Relaxed structures from a DFT study of interstitial Hf at the 30° Shockley partial in Si (Fd-3m)

They can include metastable forms and reference structures, such as a clean host or a free molecule. Learned potentials proposed many of the starting structures, and made any amorphous part.

The defect in the dipole's cell (HfSi576), relaxed in r2SCAN:
577
Lattice="20.5541 -18.8822 0.9265 19.5229 18.8822 -0.7957 0 0 15.3992" pbc="T T T"
Si 11.987 6.648 -0.265
Si 11.999 9.027 -0.307
Si 27.569 9.823 -0.267
Si 25.377 6.683 -0.179
Si 25.36 9.029 -0.187
Si 14.238 9.81 -0.197
Si 14.268 12.178 -0.174
Si 16.551 3.533 -0.083
Si 23.22 3.535 -0.072
Si 16.501 5.889 -0.148
Si 23.17 5.888 -0.126
Si 18.725 6.669 -0.122
Si 18.709 9.026 -0.137
Si 20.932 9.809 -0.135
Si 20.943 12.166 -0.107
Si 16.509 12.955 -0.113
Si 23.162 12.953 -0.135
Si 23.199 15.308 -0.07
Si 21.015 2.743 -0.045
Si 16.571 15.314 -0.042
Si 18.811 16.108 -0.021
Si 12.381 -0.412 0.141
Si 18.913 -0.398 0.086
Si 14.552 0.388 0.07
Si 21.116 0.389 0.068
Si 12.425 -2.78 0.265
Si 25.757 -2.751 0.262
Hf 30.326 -1.095 0.255
Si 28.074 -6.661 0.411
Si 10.291 -6.036 0.433
Si 10.287 -3.728 0.434
Si 30.335 -5.922 0.536
Si 8.051 -6.727 0.553
Si 30.47 -3.588 0.681
Si 5.883 -2.772 0.668
Si 5.956 -0.391 0.845
Si 32.702 -2.742 0.884
Si 3.792 0.411 0.935
Si 39.559 -0.407 1.063
Si 32.792 -0.344 1.076
Si 37.369 0.398 1.103
Si 4.067 2.766 1.159
Si 6.335 3.531 1.242
Si 6.379 5.896 1.32
Si 33.104 3.578 1.418
Si 33.124 5.924 1.465
Si 8.628 6.647 1.523
Si 28.701 6.711 1.606
Si 28.689 9.05 1.629
Si 10.886 9.823 1.601
Si 9.189 -0.625 1.715
Si 10.951 2.694 1.681
Si 30.895 2.817 1.679
Si 13.138 5.878 1.686
Si 26.501 5.899 1.729
Si 15.361 9.03 1.742
Si 24.254 9.805 1.748
Si 13.175 3.515 1.765
Si 26.537 3.546 1.77
Si 19.842 5.883 1.812
Si 15.369 6.668 1.762
Si 22.058 6.667 1.8
Si 22.039 9.02 1.787
Si 17.592 9.811 1.785
Si 17.613 12.17 1.814
Si 24.256 12.152 1.772
Si 19.842 12.956 1.828
Si 24.475 0.392 1.945
Si 17.679 2.744 1.865
Si 24.342 2.745 1.85
Si 19.895 3.528 1.87
Si 19.895 15.313 1.898
Si 22.119 16.11 1.879
Si 15.597 -0.401 2.044
Si 22.27 -0.4 1.985
Si 28.604 -0.379 2.004
Si 11.248 0.367 2.037
Si 17.801 0.391 2.007
Si 17.967 -16.116 2.084
Si 20.193 -15.318 2.07
Si 20.241 -12.961 2.146
Si 20.176 -3.537 2.116
Si 15.726 -2.756 2.129
Si 22.392 -2.752 2.124
Si 15.815 -12.171 2.195
Si 22.472 -12.176 2.165
Si 15.819 -9.819 2.224
Si 22.489 -9.815 2.196
Si 18.035 -9.032 2.189
Si 24.723 -9.035 2.247
Si 18.015 -6.678 2.179
Si 24.713 -6.67 2.228
Si 13.572 -5.909 2.24
Si 20.232 -5.892 2.171
Si 13.529 -3.555 2.191
Si 26.92 -3.515 2.221
Si 11.388 -9.069 2.344
Si 26.946 -5.88 2.314
Si 9.173 -2.885 2.325
Si 30.811 0.552 2.346
Si 29.204 -9.853 2.412
Si 11.377 -6.731 2.368
Si 29.157 -2.709 2.417
Si 31.467 -6.684 2.503
Si 6.946 -5.957 2.497
Si 6.966 -3.618 2.543
Si 33.712 -5.904 2.669
Si 7.26 0.366 2.693
Si 33.81 -3.538 2.787
Si 36.052 -2.767 2.832
Si 2.723 -0.404 2.854
Si 0.533 0.401 2.902
Si 36.215 -0.4 2.988
Si 34.02 0.415 3.057
Si 7.48 2.707 3.149
Si 34.193 2.776 3.304
Si 32.028 6.707 3.414
Si 9.75 3.432 3.538
Si 9.755 5.824 3.482
Si 29.788 6.019 3.542
Si 29.786 3.711 3.552
Si 11.992 6.642 3.588
Si 12.001 9.019 3.552
Si 27.584 9.807 3.582
Si 14.318 2.735 3.731
Si 27.636 2.802 3.711
Si 16.495 5.884 3.703
Si 23.181 5.884 3.721
Si 18.72 6.667 3.728
Si 25.392 6.675 3.665
Si 18.708 9.025 3.711
Si 25.369 9.026 3.66
Si 14.236 9.812 3.657
Si 20.932 9.81 3.714
Si 14.26 12.182 3.681
Si 20.949 12.167 3.74
Si 16.502 12.958 3.741
Si 23.171 12.957 3.712
Si 21.024 2.742 3.803
Si 16.543 3.526 3.769
Si 23.232 3.53 3.775
Si 16.576 15.318 3.828
Si 23.221 15.313 3.775
Si 18.807 16.11 3.842
Si 18.954 -0.397 3.923
Si 25.507 -0.399 3.929
Si 21.157 0.39 3.905
Si 27.668 0.446 3.949
Si 21.277 -16.114 3.989
Si 16.882 -15.315 4.033
Si 23.52 -15.32 4.017
Si 19.055 -2.751 4.03
Si 12.228 -0.43 4.046
Si 14.44 0.385 3.95
Si 16.915 -12.96 4.103
Si 23.577 -12.961 4.093
Si 19.135 -12.172 4.079
Si 19.145 -9.816 4.111
Si 21.37 -9.032 4.118
Si 21.351 -6.675 4.105
Si 16.903 -5.895 4.104
Si 23.577 -5.895 4.137
Si 16.848 -3.542 4.053
Si 23.529 -3.538 4.07
Si 12.417 -2.776 4.121
Si 25.753 -2.746 4.111
Si 25.819 -12.186 4.162
Si 12.509 -9.842 4.238
Si 25.845 -9.819 4.186
Si 14.713 -9.034 4.159
Si 14.693 -6.684 4.153
Si 28.086 -9.04 4.307
Si 28.097 -6.661 4.265
Si 10.248 -5.918 4.289
Si 10.228 -3.557 4.296
Si 30.37 -3.471 4.342
Si 8.049 -6.729 4.404
Si 30.339 -5.855 4.383
Si 5.925 -2.791 4.51
Si 6.138 -0.429 4.632
Si 32.644 -2.73 4.672
Si 3.93 0.393 4.737
Si 30.876 0.578 4.773
Si 39.468 -0.401 4.93
Si 32.96 -0.395 4.999
Si 37.262 0.401 4.978
Si 4.086 2.757 4.997
Si 6.349 3.521 5.075
Si 6.387 5.889 5.161
Si 33.121 3.608 5.251
Si 33.133 5.946 5.321
Si 30.919 2.849 5.383
Si 8.633 6.646 5.368
Si 10.88 9.834 5.447
Si 10.925 2.679 5.547
Si 13.13 5.866 5.542
Si 28.698 6.717 5.506
Si 28.689 9.054 5.503
Si 13.161 3.499 5.621
Si 26.527 3.557 5.643
Si 26.495 5.909 5.593
Si 15.363 6.66 5.613
Si 22.06 6.666 5.644
Si 15.36 9.023 5.59
Si 22.039 9.019 5.633
Si 17.593 9.807 5.634
Si 24.252 9.805 5.591
Si 24.253 12.151 5.623
Si 17.682 2.745 5.71
Si 24.335 2.747 5.714
Si 19.897 3.53 5.715
Si 19.844 5.883 5.657
Si 17.616 12.166 5.659
Si 19.846 12.955 5.673
Si 19.91 15.312 5.743
Si 22.134 16.111 5.72
Si 15.631 -0.402 5.848
Si 28.959 -0.389 5.762
Si 17.826 0.393 5.827
Si 24.431 0.393 5.85
Si 17.95 -16.117 5.945
Si 20.18 -15.32 5.927
Si 22.238 -0.402 5.864
Si 20.233 -12.962 5.998
Si 15.823 -12.16 6.044
Si 22.464 -12.174 6.017
Si 22.486 -9.815 6.047
Si 18.037 -9.028 6.041
Si 18.013 -6.675 6.033
Si 20.23 -5.892 6.023
Si 13.534 -3.559 6.039
Si 20.174 -3.537 5.967
Si 15.729 -2.756 5.969
Si 22.391 -2.755 5.975
Si 11.095 0.348 5.986
Si 15.822 -9.811 6.076
Si 24.72 -9.035 6.098
Si 24.713 -6.672 6.077
Si 13.577 -5.912 6.082
Si 26.917 -3.518 6.075
Si 11.39 -9.073 6.169
Si 11.381 -6.735 6.168
Si 26.948 -5.885 6.158
Si 29.157 -2.716 6.174
Si 29.204 -9.853 6.259
Si 31.452 -6.668 6.343
Si 9.149 -2.875 6.302
Si 6.941 -5.96 6.351
Si 6.95 -3.623 6.42
Si 33.696 -5.899 6.526
Si 33.741 -3.53 6.614
Si 2.772 -0.4 6.641
Si 7.102 0.395 6.643
Si 36.004 -2.765 6.678
Si 0.574 0.402 6.697
Si 36.152 -0.399 6.909
Si 9.149 -0.623 6.957
Si 33.943 0.424 7.013
Si 7.452 2.725 7.019
Si 34.157 2.783 7.159
Si 9.748 5.83 7.335
Si 32.028 6.715 7.269
Si 9.735 3.442 7.394
Si 29.848 3.537 7.392
Si 29.83 5.9 7.389
Si 11.987 6.647 7.438
Si 11.997 9.026 7.396
Si 27.569 9.824 7.433
Si 25.373 6.692 7.513
Si 25.359 9.035 7.507
Si 14.236 9.81 7.502
Si 14.264 12.177 7.523
Si 14.332 2.734 7.578
Si 27.653 2.769 7.557
Si 16.55 3.532 7.617
Si 23.217 3.535 7.628
Si 16.501 5.888 7.551
Si 23.169 5.888 7.572
Si 18.726 6.669 7.576
Si 18.71 9.025 7.561
Si 20.933 9.809 7.563
Si 20.945 12.165 7.59
Si 16.506 12.953 7.584
Si 23.164 12.953 7.562
Si 23.205 15.308 7.628
Si 27.826 0.421 7.681
Si 21.011 2.744 7.654
Si 16.569 15.312 7.657
Si 18.812 16.108 7.678
Si 21.289 -16.114 7.83
Si 12.382 -0.412 7.84
Si 18.91 -0.398 7.785
Si 25.62 -0.398 7.75
Si 14.553 0.387 7.769
Si 21.113 0.39 7.767
Si 16.861 -15.317 7.891
Si 23.53 -15.323 7.856
Si 23.581 -12.963 7.936
Si 19.131 -12.174 7.932
Si 16.837 -3.539 7.903
Si 23.529 -3.536 7.918
Si 19.042 -2.751 7.877
Si 16.908 -12.96 7.957
Si 25.824 -12.192 8.006
Si 19.145 -9.817 7.962
Si 25.846 -9.823 8.034
Si 14.708 -9.036 8.011
Si 21.37 -9.032 7.969
Si 14.683 -6.686 8.006
Si 21.354 -6.675 7.954
Si 16.893 -5.893 7.956
Si 23.58 -5.893 7.985
Si 12.425 -2.78 7.964
Si 25.757 -2.748 7.962
Si 12.493 -9.821 8.092
Si 28.09 -6.66 8.114
Si 10.292 -6.037 8.132
Si 10.288 -3.728 8.133
Si 28.085 -9.041 8.155
Si 30.326 -5.838 8.225
Si 30.329 -3.447 8.175
Si 8.052 -6.727 8.252
Si 5.888 -2.772 8.366
Si 32.605 -2.722 8.537
Si 5.96 -0.391 8.535
Si 3.798 0.413 8.62
Si 39.559 -0.406 8.749
Si 37.367 0.398 8.793
Si 4.069 2.766 8.855
Si 6.336 3.532 8.94
Si 32.826 -0.379 8.959
Si 6.379 5.897 9.019
Si 33.116 3.606 9.13
Si 33.134 5.945 9.175
Si 8.628 6.649 9.222
Si 28.701 6.717 9.309
Si 28.69 9.055 9.33
Si 10.878 9.843 9.292
Si 9.188 -0.625 9.413
Si 10.952 2.694 9.381
Si 30.91 2.866 9.366
Si 13.139 5.877 9.386
Si 26.493 5.926 9.422
Si 15.361 9.03 9.439
Si 24.252 9.81 9.444
Si 13.176 3.514 9.465
Si 26.526 3.583 9.462
Si 19.841 5.884 9.511
Si 15.369 6.668 9.461
Si 22.057 6.669 9.498
Si 22.039 9.022 9.485
Si 17.594 9.809 9.483
Si 17.615 12.168 9.508
Si 24.256 12.156 9.47
Si 19.844 12.954 9.524
Si 17.677 2.744 9.565
Si 24.341 2.753 9.551
Si 19.892 3.529 9.569
Si 19.902 15.311 9.592
Si 22.125 16.11 9.575
Si 15.596 -0.402 9.743
Si 22.263 -0.397 9.684
Si 28.828 -0.371 9.68
Si 11.248 0.367 9.736
Si 17.799 0.391 9.706
Si 24.467 0.398 9.651
Si 17.966 -16.117 9.785
Si 20.192 -15.319 9.77
Si 20.24 -12.962 9.845
Si 20.167 -3.536 9.809
Si 15.726 -2.755 9.828
Si 22.379 -2.75 9.813
Si 15.822 -12.159 9.899
Si 22.47 -12.177 9.864
Si 15.822 -9.81 9.926
Si 22.487 -9.818 9.896
Si 18.038 -9.027 9.89
Si 24.72 -9.038 9.947
Si 18.015 -6.675 9.878
Si 24.709 -6.676 9.927
Si 13.572 -5.907 9.94
Si 20.231 -5.89 9.87
Si 13.528 -3.554 9.891
Si 26.902 -3.525 9.931
Si 11.39 -9.066 10.046
Si 26.94 -5.887 10.009
Si 9.175 -2.885 10.025
Si 29.128 -2.703 10.029
Si 30.902 0.6 9.967
Si 29.203 -9.85 10.109
Si 11.378 -6.728 10.069
Si 31.451 -6.655 10.184
Si 6.947 -5.956 10.197
Si 6.967 -3.617 10.243
Si 33.705 -5.907 10.366
Si 33.754 -3.545 10.444
Si 7.257 0.366 10.39
Si 36.024 -2.776 10.515
Si 2.742 -0.405 10.538
Si 0.559 0.402 10.581
Si 36.306 -0.42 10.711
Si 34.141 0.383 10.799
Si 7.48 2.707 10.848
Si 34.204 2.76 11.002
Si 32.031 6.716 11.121
Si 9.75 3.433 11.237
Si 9.755 5.826 11.18
Si 29.793 6.025 11.245
Si 11.998 9.028 11.241
Si 29.797 3.717 11.255
Si 11.991 6.648 11.283
Si 27.584 9.809 11.284
Si 14.318 2.735 11.431
Si 27.628 2.846 11.388
Si 16.495 5.884 11.402
Si 23.178 5.889 11.42
Si 18.721 6.668 11.428
Si 25.385 6.692 11.361
Si 18.708 9.025 11.411
Si 25.365 9.037 11.358
Si 14.236 9.813 11.354
Si 20.932 9.811 11.413
Si 14.263 12.182 11.376
Si 20.949 12.168 11.439
Si 16.507 12.952 11.436
Si 23.171 12.956 11.412
Si 27.657 0.505 11.513
Si 21.022 2.745 11.502
Si 16.543 3.526 11.469
Si 23.228 3.535 11.475
Si 16.569 15.31 11.508
Si 23.222 15.313 11.474
Si 18.807 16.107 11.528
Si 18.95 -0.396 11.622
Si 25.518 -0.389 11.624
Si 21.151 0.392 11.603
Si 21.283 -16.113 11.685
Si 16.888 -15.316 11.736
Si 23.523 -15.318 11.714
Si 19.054 -2.75 11.728
Si 12.227 -0.43 11.747
Si 14.44 0.385 11.651
Si 16.919 -12.96 11.805
Si 23.579 -12.959 11.792
Si 19.138 -12.172 11.78
Si 19.146 -9.816 11.811
Si 21.369 -9.032 11.817
Si 21.349 -6.675 11.804
Si 16.904 -5.893 11.805
Si 23.573 -5.892 11.833
Si 16.848 -3.54 11.753
Si 23.503 -3.535 11.757
Si 12.418 -2.776 11.822
Si 25.718 -2.743 11.799
Si 25.821 -12.184 11.861
Si 12.512 -9.835 11.942
Si 25.846 -9.816 11.885
Si 14.715 -9.03 11.861
Si 14.695 -6.681 11.854
Si 28.087 -9.035 12.005
Si 28.095 -6.655 11.962
Si 10.247 -5.915 11.99
Si 10.228 -3.555 11.998
Si 30.343 -3.432 12.004
Si 8.049 -6.727 12.105
Si 30.331 -5.826 12.072
Si 5.925 -2.791 12.21
Si 6.137 -0.428 12.332
Si 32.639 -2.739 12.367
Si 3.93 0.394 12.437
Si 30.961 0.588 12.44
Si 39.542 -0.408 12.619
Si 33.028 -0.413 12.701
Si 37.366 0.396 12.665
Si 4.087 2.758 12.696
Si 6.35 3.522 12.774
Si 6.388 5.891 12.86
Si 33.131 3.596 12.951
Si 33.139 5.937 13.02
Si 30.93 2.842 13.088
Si 8.634 6.649 13.067
Si 10.883 9.84 13.14
Si 10.924 2.68 13.246
Si 13.129 5.868 13.238
Si 28.698 6.716 13.208
Si 28.69 9.054 13.205
Si 28.911 -0.359 13.303
Si 13.16 3.501 13.319
Si 26.521 3.584 13.323
Si 26.489 5.926 13.285
Si 15.363 6.661 13.312
Si 22.06 6.668 13.345
Si 15.359 9.024 13.289
Si 22.038 9.02 13.334
Si 17.593 9.807 13.334
Si 24.252 9.804 13.296
Si 24.252 12.151 13.325
Si 17.683 2.745 13.411
Si 24.336 2.752 13.409
Si 19.897 3.53 13.416
Si 19.844 5.884 13.358
Si 17.617 12.166 13.359
Si 19.846 12.954 13.373
Si 19.904 15.312 13.438
Si 22.13 16.111 13.419
Si 15.632 -0.402 13.549
Si 17.826 0.393 13.528
Si 24.429 0.398 13.538
Si 17.967 -16.118 13.642
Si 20.19 -15.316 13.625
Si 22.237 -0.399 13.559
Si 20.24 -12.96 13.697
Si 15.825 -12.161 13.744
Si 22.468 -12.172 13.717
Si 22.488 -9.813 13.746
Si 18.038 -9.028 13.741
Si 18.014 -6.675 13.733
Si 20.231 -5.891 13.723
Si 13.535 -3.558 13.74
Si 20.173 -3.536 13.667
Si 26.862 -3.51 13.746
Si 15.732 -2.756 13.67
Si 22.387 -2.751 13.674
Si 29.028 -2.629 13.735
Si 11.092 0.348 13.687
Si 15.823 -9.811 13.776
Si 24.721 -9.031 13.797
Si 24.711 -6.668 13.773
Si 13.578 -5.91 13.783
Si 11.389 -9.069 13.87
Si 11.381 -6.733 13.869
Si 26.944 -5.875 13.85
Si 29.206 -9.849 13.956
Si 31.464 -6.658 14.019
Si 9.148 -2.874 14.003
Si 6.94 -5.959 14.052
Si 6.948 -3.622 14.122
Si 33.71 -5.896 14.224
Si 33.758 -3.528 14.306
Si 2.783 -0.402 14.35
Si 7.096 0.395 14.347
Si 36.024 -2.767 14.364
Si 0.59 0.4 14.41
Si 36.264 -0.412 14.569
Si 9.145 -0.622 14.659
Si 34.085 0.391 14.657
Si 7.451 2.725 14.719
Si 34.173 2.759 14.851
Si 9.748 5.831 15.034
Si 32.027 6.71 14.963
Si 9.734 3.442 15.093
Si 29.857 3.521 15.096
Si 29.832 5.889 15.089
Si 27.648 2.795 15.224
Si 27.797 0.458 15.315
Si 14.332 2.735 15.277
Si 25.618 -0.406 15.432
Si 21.293 -16.114 15.531
Si 16.866 -15.321 15.586
Si 23.533 -15.322 15.556
Si 23.583 -12.962 15.636
Si 19.134 -12.174 15.631
Si 16.84 -3.539 15.605
Si 23.529 -3.531 15.62
Si 19.047 -2.751 15.581
Si 16.912 -12.964 15.654
Si 25.826 -12.192 15.705
Si 19.147 -9.817 15.661
Si 25.846 -9.822 15.733
Si 14.707 -9.038 15.711
Si 21.371 -9.031 15.668
Si 14.683 -6.687 15.706
Si 21.356 -6.673 15.654
Si 16.893 -5.894 15.656
Si 23.583 -5.889 15.685
Si 12.493 -9.825 15.789
Si 28.086 -9.044 15.856
